Calculated properties

crystal	system	theory	remark	solute-induced increase in specific grain boundary resistance [fΩ m²]	AR [fΩ m²]	mean electron reflectivity [%]	area-normalised Landauer conductance, G/A [×10¹⁵ S/m²]
B at the Σ3 (112)[1-10] symmetric tilt grain boundary (coherent twin) in bcc Mo	interstitial, 1.37 solute atoms per nm²	PBEsol + Landauer transport	the same calculation in r2SCAN missed its lab check on pure metals' clean boundaries; may not be converged	-0.001	0.647	44.5	0.6885
Cu impurity in the Σ = 7 (0001) twist grain boundary of hcp ruthenium	substituting for Ru, 2.26 solute atoms per nm²	PBEsol + Landauer transport	the same calculation in r2SCAN missed its lab check on pure metals' clean boundaries; the solute changed the boundary's structure; may not be converged	0.050	0.675	53.1	0.7866
Cu_Ru substitution at the Σ3 (111)[1-10] STGB in CsCl-type RuAl	6.49 solute atoms per nm²	PBEsol + Landauer transport	the same calculation in r2SCAN missed its lab check on pure metals' clean boundaries; the solute hardly binds there; the solute's site lies off the boundary plane; may not be converged	-0.34	1.15	61.6	0.5333
Σ7 (321) symmetric tilt boundary about [-111] in CsCl-type NiAl with sulfur in place of aluminum	3.26 solute atoms per nm²	r²SCAN + Landauer transport	this method missed its lab check on pure metals' clean boundaries; the solute changed the boundary's structure; may not be converged	0.016	0.756	44.1	0.5840
F at the Σ5 (210)[001] symmetric tilt grain boundary in fcc Cu	substituting for Cu, 3.5 solute atoms per nm²	LAK + Landauer transport	the same calculation in r2SCAN missed its lab check on pure metals' clean boundaries	0.428	0.574	39.9	0.6941
H at the coherent twin boundary of a Σ3 (111)[1-10] symmetric tilt bicrystal of fcc Rh	interstitial, 3.2 solute atoms per nm²	r²SCAN + Landauer transport	this method missed its lab check on pure metals' clean boundaries; the solute hardly binds there; the solute's site lies off the boundary plane; may not be converged	0.0113	0.0850	15.8	1.862
P at the Σ11 (113)[1-10] symmetric tilt grain boundary in fcc Ir	substituting for Ir, 1.17 solute atoms per nm²	r²SCAN + Landauer transport	this method missed its lab check on pure metals' clean boundaries; may not be converged	0.076	0.360	42.3	1.175
Ru substituting for Sc at the Σ5 (310)[001] symmetric tilt grain boundary in L12 Al3Sc	1.89 solute atoms per nm²	r²SCAN + Landauer transport	this method missed its lab check on pure metals' clean boundaries; may not be converged	0.45	2.24	56.5	0.2519